First-principles data

## Mg8HfZr3Pb4 [I4/mmm]
GGA-PBEsol results
longitudinal wave velocity of the polycrystalline aggregate: 4.266 km s⁻¹
polycrystalline shear wave velocity: 2.541 km s⁻¹
Debye temperature from elastic constants: 300.9 K

## NbCoNi3Ag [R3m, rhombohedral]
DFT-LDA results
longitudinal wave velocity of the polycrystalline aggregate: 6.253 km s⁻¹
polycrystalline shear wave velocity: 3.333 km s⁻¹
Debye temperature from elastic constants: 486.1 K

## NbMoC2 [P-62m, hexagonal]
GGA-PBEsol results
longitudinal wave velocity of the polycrystalline aggregate: 8.136 km s⁻¹
polycrystalline shear wave velocity: 4.466 km s⁻¹
Debye temperature from elastic constants: 672.2 K

## Mo10B4AsP [I422, tetragonal]
GGA-PBEsol results
longitudinal wave velocity of the polycrystalline aggregate: 6.984 km s⁻¹
polycrystalline shear wave velocity: 3.636 km s⁻¹
Debye temperature from elastic constants: 523.5 K

## Li4Si2Se5S [Cm, monoclinic]
GGA-PBEsol results
longitudinal wave velocity of the polycrystalline aggregate: 3.929 km s⁻¹
polycrystalline shear wave velocity: 1.966 km s⁻¹
Debye temperature from elastic constants: 234.2 K

## Mn16SiGe [C2/m, monoclinic]
GGA-PBEsol results
longitudinal wave velocity of the polycrystalline aggregate: 7.053 km s⁻¹
polycrystalline shear wave velocity: 3.545 km s⁻¹
Debye temperature from elastic constants: 538.8 K

## ZnAlGaSeTe3 [P1]
GGA-PBEsol results
longitudinal wave velocity of the polycrystalline aggregate: 3.507 km s⁻¹
polycrystalline shear wave velocity: 2.029 km s⁻¹
Debye temperature from elastic constants: 220.0 K

## CrCo3 [Pm-3m, cubic]
MEAM (force field) results
longitudinal wave velocity of the polycrystalline aggregate: 5.970 km s⁻¹
polycrystalline shear wave velocity: 2.981 km s⁻¹
Debye temperature from elastic constants: 446.7 K

## B3 MgS
WC results
longitudinal wave velocity of the polycrystalline aggregate: 6.280 km s⁻¹
polycrystalline shear wave velocity: 2.936 km s⁻¹
Debye temperature from elastic constants: 348.4 K

## Fe2Ir5Ni2 [C2/m, monoclinic]
GGA-PBEsol results
remark: not the ground state
longitudinal wave velocity of the polycrystalline aggregate: 5.293 km s⁻¹
polycrystalline shear wave velocity: 2.946 km s⁻¹
Debye temperature from elastic constants: 417.8 K

## In6GaB3P4As6 [C2, monoclinic]
MACE-MPA-0 (machine-learned potential) results
longitudinal wave velocity of the polycrystalline aggregate: 4.532 km s⁻¹
polycrystalline shear wave velocity: 2.269 km s⁻¹
Debye temperature from elastic constants: 267.9 K

## Pb2RuBiO6 [P21/c, monoclinic]
GGA-PBEsol results
remark: not the ground state
longitudinal wave velocity of the polycrystalline aggregate: 4.136 km s⁻¹
polycrystalline shear wave velocity: 1.954 km s⁻¹
Debye temperature from elastic constants: 270.1 K

## HfZr2Ni4Ge2Si2 [Immm, orthorhombic]
GGA-PBEsol results
longitudinal wave velocity of the polycrystalline aggregate: 6.173 km s⁻¹
polycrystalline shear wave velocity: 3.573 km s⁻¹
Debye temperature from elastic constants: 487.4 K

## IrPdCuGa [F-43m, cubic]
PET-OMat-S (machine-learned potential) results
longitudinal wave velocity of the polycrystalline aggregate: 4.618 km s⁻¹
polycrystalline shear wave velocity: 2.206 km s⁻¹
Debye temperature from elastic constants: 307.6 K

## Sc4SbP2S [Cmmm, orthorhombic]
GGA-PBEsol results
longitudinal wave velocity of the polycrystalline aggregate: 6.431 km s⁻¹
polycrystalline shear wave velocity: 3.765 km s⁻¹
Debye temperature from elastic constants: 463.4 K

## BaAuGa [P213, cubic]
PET-OMAD-S (machine-learned potential) results
longitudinal wave velocity of the polycrystalline aggregate: 2.647 km s⁻¹
polycrystalline shear wave velocity: 0.841 km s⁻¹
Debye temperature from elastic constants: 94.45 K

## TiAuAl [F-43m, cubic]
r2SCAN meta-GGA results
longitudinal wave velocity of the polycrystalline aggregate: 5.133 km s⁻¹
polycrystalline shear wave velocity: 2.759 km s⁻¹
Debye temperature from elastic constants: 346.0 K

## Fe2CoPt3 [Cmmm, orthorhombic]
GGA-PBEsol results
longitudinal wave velocity of the polycrystalline aggregate: 4.957 km s⁻¹
polycrystalline shear wave velocity: 2.674 km s⁻¹
Debye temperature from elastic constants: 375.2 K

## Sc8BiSbSe6 [Cmmm]
GGA-PBEsol results
longitudinal wave velocity of the polycrystalline aggregate: 4.946 km s⁻¹
polycrystalline shear wave velocity: 2.740 km s⁻¹
Debye temperature from elastic constants: 328.5 K

## Al4In2PSb5 [Aem2, orthorhombic]
MACE-MPA-0+D3(BJ) (machine-learned potential) results
longitudinal wave velocity of the polycrystalline aggregate: 4.373 km s⁻¹
polycrystalline shear wave velocity: 2.237 km s⁻¹
Debye temperature from elastic constants: 243.0 K

## InGaAl8N4P6 [Cm, monoclinic]
MACE-MPA-0 (machine-learned potential) results
longitudinal wave velocity of the polycrystalline aggregate: 6.875 km s⁻¹
polycrystalline shear wave velocity: 3.557 km s⁻¹
Debye temperature from elastic constants: 460.9 K

## Ti6In2N [Fm-3m, cubic]
PET-OMat-S (machine-learned potential) results
longitudinal wave velocity of the polycrystalline aggregate: 5.503 km s⁻¹
polycrystalline shear wave velocity: 2.703 km s⁻¹
Debye temperature from elastic constants: 356.4 K

## Ta7NbN6 [C2/m]
GGA-PBEsol results
longitudinal wave velocity of the polycrystalline aggregate: 6.112 km s⁻¹
polycrystalline shear wave velocity: 3.356 km s⁻¹
Debye temperature from elastic constants: 492.1 K

## cubic perovskite SrSnO3
GGA-PBEsol results
longitudinal wave velocity of the polycrystalline aggregate: 6.706 km s⁻¹
polycrystalline shear wave velocity: 3.869 km s⁻¹
Debye temperature from elastic constants: 538.6 K

## RuIrCo4 [Amm2, orthorhombic]
GGA-PBEsol results
longitudinal wave velocity of the polycrystalline aggregate: 5.988 km s⁻¹
polycrystalline shear wave velocity: 3.267 km s⁻¹
Debye temperature from elastic constants: 478.6 K

## Ag4CdHgBr8 [Amm2, orthorhombic]
GFN1-xTB (tight binding) results
longitudinal wave velocity of the polycrystalline aggregate: 1.630 km s⁻¹
polycrystalline shear wave velocity: 0.801 km s⁻¹
Debye temperature from elastic constants: 82.99 K

## Co3Ag [Pmmn]
r2SCAN meta-GGA results
longitudinal wave velocity of the polycrystalline aggregate: 4.570 km s⁻¹
polycrystalline shear wave velocity: 2.260 km s⁻¹
Debye temperature from elastic constants: 324.7 K

## Ta2V3Mo [R-3m]
GGA-PBEsol results
longitudinal wave velocity of the polycrystalline aggregate: 5.463 km s⁻¹
polycrystalline shear wave velocity: 2.698 km s⁻¹
Debye temperature from elastic constants: 364.7 K

## HfIrCoAl [F-43m, cubic]
PET-OMat-S (machine-learned potential) results
longitudinal wave velocity of the polycrystalline aggregate: 4.652 km s⁻¹
polycrystalline shear wave velocity: 2.258 km s⁻¹
Debye temperature from elastic constants: 306.5 K

## Fe2Co2Al7 [C2/m, monoclinic]
GGA-PBEsol results
longitudinal wave velocity of the polycrystalline aggregate: 7.245 km s⁻¹
polycrystalline shear wave velocity: 4.153 km s⁻¹
Debye temperature from elastic constants: 585.7 K

## Pb2ZrSnO6 [R3, rhombohedral]
GGA-PBEsol results
longitudinal wave velocity of the polycrystalline aggregate: 4.969 km s⁻¹
polycrystalline shear wave velocity: 2.734 km s⁻¹
Debye temperature from elastic constants: 377.4 K

## Al3GaP2Sb2 [Pm, monoclinic]
r2SCAN meta-GGA results
longitudinal wave velocity of the polycrystalline aggregate: 5.597 km s⁻¹
polycrystalline shear wave velocity: 3.205 km s⁻¹
Debye temperature from elastic constants: 364.7 K